Ga3AlP4 (P-43m), Mo on Ga's site, an ordered alloy; r²SCAN (remark: the spin is unsure); number of unpaired spins in charge state +1 2; number of unpaired spins in charge state 0 1; number of unpaired spins in charge state -1 0.0; on-site magnetic moment of Mo in the +1 charge state, integrated over the PAW sphere 1.59 μ_B; on-site magnetic moment of Mo in the 0 charge state, integrated over the PAW sphere 0.81 μ_B
bixbyite In2O3 (Ia-3), Ga on In's site next to N on O's site, in its lowest form at each charge; HSE (remark: the supercell may bias an open shell's anisotropy; not checked against measurements); lowest eigenvalue of the elastic dipole tensor in charge state 0 (positive for lattice expansion) -8.1 eV; intermediate eigenvalue of the elastic dipole tensor in charge state 0 (positive for lattice expansion) -6.7 eV; maximum eigenvalue of the elastic dipole tensor P_ij for q = 0 (positive = expansive) -3.6 eV
HfSiO4 (I41/amd), La on Hf's site next to a vacancy of O, charge +2, spin 1/2, about C1 symmetry, nucleus: Si with 4 O at 1.60 to 1.65 Å, 1.65 Å from the atom with the most spin; HSE (remark: the defect's images may have set the spin's place); N↑ − N↓ in the atom's Voronoi cell -0.009 electrons; l = 0 projected spin population in the atom's PAW sphere -0.003 electrons; p-orbital spin population in the atom's PAW sphere -0.007 electrons
SiH₂I₂* → SiHI₂* + H* step on Si-terminated CoSi₂(111) at a 1,4-diisopropyl-1,4-diazabutadiene (iPr-dad) precoverage of 0.7 nm⁻², 1.49 nm² cell, iPr-dad: 1,4-diisopropyl-1,4-diazabutadiene; rev-vdW-DF2 (remark: this method missed its lab check on clean surfaces' barriers; the saddle is mainly another motion than the bond's breaking); activation energy from the adsorbed reactant 0.35 eV; E_a of the reverse step, with the products adsorbed apart as the reference 1.66 eV; E_TS − E(gas-phase reactant) -0.31 eV
the reaction TaCl5* → TaCl4* + Cl* on Al-terminated Al3Ta(110) precovered with 17.9 Ta per nm², 1.4 nm² cell; harmonic transition-state theory on r2SCAN+rVV10//rev-vdW-DF2 (remark: the same calculation in rev-vdW-DF2 missed its lab check on clean surfaces' barriers; an adsorbed state may be short-lived; it may split as it lands; may be too fast, as any rise to the separated fragments isn't counted; further bonds break past the saddle); log10 of the forward rate constant in s⁻¹ at 200 °C 12.5; log10 of the forward rate constant in s⁻¹ at 300 °C 12.5; log10 of the forward rate constant in s⁻¹ at 400 °C 12.5
a parallel bilayer of MoSi2N4 sliding from AbBcBbA BcCaCcB to AbBcBbA CaAbAaC stacking, under a vertical pressure of 1 GPa, sites lettered from the bottom, anions in capitals; DFT-LDA (remark: not checked against measurements); single-layer 2D elastic constant C11 560.1 N/m; single-layer 2D elastic constant C12 168.8 N/m
α-cristobalite SiO₂(101) slab with single (Q3) silanols at a coverage of 4.9 nm⁻², C atom (in C8H23OSb2Si2; bonded to 2 H, O and C) of the adsorbed product of the step O-Sb(OEt)2* + Sb(SiMe3)3 → O-Sb(OEt)(Sb(SiMe3)2)* + SiMe3(OEt) (earlier: Sb(OEt)3 binds at O-H and loses OEt as EtOH), areal coverage of 0.61 per square nanometer; PBEsol ΔSCF on r2SCAN+rVV10 geometries (remark: its lab check passed, but had no case like this; the product may have lower forms; less sure, as electrons probably drifted into a level that the hole pulls down); C 1s binding energy (referenced to the vacuum level of the adsorbate-free surface, calibrated to one measured line) 291.89 eV
bare Cu(111) surface, reaction CCTBA → CO* + C11H10Co2O5* (dissociative adsorption), lateral cell area of 0.88 nm²; rev-vdW-DF2//r2SCAN+rVV10 (remark: r2SCAN+rVV10 missed its lab check on barriers); activation barrier from the adsorbed state 0.21 eV; transition state energy with respect to the isolated reactants -0.39 eV; E_a,rev 1.30 eV; E_a,overall (largest energy increase from any state to a later one) 0.21 eV
amorphous mixed oxide of indium, gallium and zinc in the atomic proportions 1:2:1, O atom (bonded to 1 In, 1 Ga and 1 Zn at 1.82 to 2.12 Å), defect-free, melt-quenched sample 7; HSE06 on r2SCAN geometries (remark: such values missed their lab check; a learned potential made the glass); ¹⁷O C_Q 4.67 MHz
F⁻-mediated splitting of SiF₃-NHBH₂ (SiBN model cluster) at its Si–N bond under aqueous conditions, explicit solvation by 3 further H2O, 1 mol dm⁻³ etchant, by an associative mechanism; ωB97M-V/SMD//B3LYP-D4 (remark: this method missed its lab check; no saddle was found, so a constrained structure stands in for it); activation free energy from the separated reactants to the first transition state (Si–F bond formation) at 25 °C 22.1 kJ mol⁻¹
a-In-Zn-O (cation ratio In:Zn = 2:1), O atom (bonded to 3 In; to 3 In and 1 Zn without the defect; 2.67 Å from the defect) at an O vacancy holding two H (charge 0; as two H on metals; the missing O was bonded to 4 In; nearest metals In at 2.1 Å, In at 2.3 Å, In at 2.4 Å, In at 2.8 Å and Zn at 3.7 Å); r²SCAN (remark: such values missed their lab check; a learned potential made the glass); ¹⁷O C_Q 4.83 MHz; EFG tensor asymmetry 0.44
Ni2Al3 (P-3m1), interstitial Ru next to a vacancy of Al, vacancy on the 2d Al site, in a hole beside the vacant site; PBEsol + defect scattering theory (remark: not checked against measurements); Tr(Δρ_0)/(3c) (c → 0) 25.4 μΩ cm per at.%
V_N near the Si₃N₄/Al₀.₂₅Ga₀.₇₅N interface on the polar faces of Al₀.₂₅Ga₀.₇₅N, a-Si₃N₄, 5.0 Å from interface 1 on metal-polar Al₀.₂₅Ga₀.₇₅N(0001), site with 3 Si neighbours; HISS (remark: one site in one model; a metastable level in HSE06; includes a wider rearrangement of the stack; the carrier is trapped on other atoms nearby; the same calculation in HSE06 missed its lab check); Fermi level position above the Al₀.₂₅Ga₀.₇₅N VBM where the stable charge state changes between +2 and +1 1.19 eV
an O vacancy with added 2 H near the interface of Al2O3 on Ge(001), 0.4 Å into the amorphous Al2O3 from interface 1, the upper (001) face of Ge against Al2O3; HISS (remark: one site in one model; includes a wider rearrangement of the stack; its rebonding leaves an atom further out short of a bond; not checked against measurements); E_b(2 H), free-atom reference, positive if bound, E_F at E_V(Ge) 6.37 eV
Rh(CH2CHCH2)(CO)2 adsorbed on Rh(100); rev-vdW-DF2; longest C–O bond in the adsorbed species 1.20 angstrom
phosphorus (Cmce), A17 structure with a shortest and b longest, pulled along [100], remaining stresses zero; r2SCAN+rVV10; true tensile stress σ at ε = 1% 1.74 GPa; true tensile stress σ at ε = 2.5% 4.04 GPa; true tensile stress σ at ε = 5% 7.13 GPa; true tensile stress σ at ε = 7.5% 9.32 GPa; true tensile stress σ at ε = 10% 11.1 GPa; true tensile stress σ at ε = 12.5% 12.9 GPa
gas-phase formation of AlH(CH₃)Cl and Ti(CH₃)Cl₃ from AlH(CH₃)₂ and TiCl₄ via ligand exchange; ωB97M-V//ωB97X-D3(BJ) (remark: not checked against measurements); ΔH of reaction at 298 K -21.4 kJ mol⁻¹; free enthalpy of reaction Δ_rG at 100 °C and 1 bar -26.4 kJ mol⁻¹; free enthalpy of reaction Δ_rG at 200 °C and 1 bar -28.3 kJ mol⁻¹; free enthalpy of reaction Δ_rG at 300 °C and 1 bar -30.2 kJ mol⁻¹; free enthalpy of reaction Δ_rG at 400 °C and 1 bar -32.3 kJ mol⁻¹
monoclinic hafnium oxide (P2₁/c), Sc at the Hf position neighboring the Cu interstitial, ground-state configuration in each charge state; r²SCAN (remark: the supercell may bias an open shell's anisotropy; not checked against measurements); lowest diagonal component of the elastic dipole tensor in its principal axes, for charge state +1 and a Fermi level at the valence band edge (positive if it swells the crystal) 1.0 eV; intermediate principal value of the elastic dipole tensor (positive = expansive) for charge state +1, Fermi level at the VBM 6.8 eV; maximum principal elastic dipole, charge +1, E_F − E_VBM = 0 (positive for expansion) 11.6 eV
O vacancy near the amorphous La₂O₃/amorphous SiO₂ interface, a-La₂O₃ side, 2.2 Å from interface 2, site with 4 La nearest neighbors; TASK (remark: one site in one model; a metastable level in HSE06; not converged with the cell's size; a lower structure may be missing; the same calculation in HSE06 missed its lab check); thermodynamic transition level ε(+2/0) relative to the valence band maximum of amorphous La₂O₃ 3.46 eV
HI adsorbed on Mo(110) precovered with 1.7 PhEt per nm², 1.75 nm² cell, PhEt: ethylbenzene; rev-vdW-DF2 (remark: this method missed its lab check on clean surfaces; the search may have missed a lower arrangement of the layer); energy of adsorption (negative = exothermic) -0.86 eV
HZO (Pc), N at the O position neighboring Sr at the Hf position, ordered phase of the alloy, minimum-energy defect configuration at each q; HSE (remark: the supercell may bias an open shell's anisotropy; not checked against measurements); (+1/0) charge transition level above the VBM at -1.5% hydrostatic volume change 2.218 eV; (+1/0) charge transition level above the VBM at +1.5% hydrostatic volume change 2.144 eV; CTL (+1/0) referenced to the valence band edge, -2% in-plane biaxial strain on (001) 2.295 eV; CTL (+1/0) referenced to the valence band edge, +2% in-plane biaxial strain on (001) 2.092 eV; (+1/0) charge transition level above the VBM at -1% strain under uniaxial stress along [100] 2.176 eV; (+1/0) charge transition level above the VBM at +1% strain under uniaxial stress along [100] 2.181 eV
a-In-Ga-O (cation ratio In:Ga = 1:1), O atom (bonded to 3 In and 1 Ga; 3.18 Å from the defect) at an O vacancy (charge +2; the missing O was bonded to 3 In and 1 Ga; nearest metals In at 2.4 Å, In at 2.5 Å, Ga at 2.7 Å, In at 2.7 Å and Ga at 3.2 Å); r²SCAN (remark: such values missed their lab check; a learned potential made the glass; the structure isn't a minimum in HSE06); ¹⁷O C_Q 3.03 MHz; EFG tensor asymmetry 0.64
amorphous mixed oxide of indium, gallium and zinc in the atomic proportions 1:4:1, O atom (bonded to 2 Ga and 1 Zn; 2.93 Å from the defect) at an O vacancy holding two H (charge 0; as two H on metals; the missing O was bonded to 3 Ga; nearest metals Ga at 2.1 Å, Ga at 2.3 Å, Ga at 2.9 Å, Zn at 3.0 Å and Ga at 3.2 Å); r²SCAN (remark: such values missed their lab check; a learned potential made the glass; includes a lasting rearrangement of the glass; the sign means little, as η is near 1); ¹⁷O C_Q 3.53 MHz; EFG tensor asymmetry 0.96
bare GaN(10-10), surface Ga atom (bonded to 3 N, and to Cl of the adsorbate; level with the adsorbate-free surface's top heavy atom; one of 2 alike) beside intact adsorbed TiCl4, coverage 1.01 per nm²; r2SCAN ΔSCF on r2SCAN+rVV10 geometries (remark: its lab check passed, but had no case like this; partly dissociated, with a bond stretched by over 18%); E_B(Ga 2p3/2) − E_B(substrate Ga 2p3/2) 0.32 eV; initial-state contribution to the Ga 2p3/2 core-level shift relative to the substrate peak 0.22 eV; ΔBE_final(Ga 2p3/2) vs. substrate peak 0.10 eV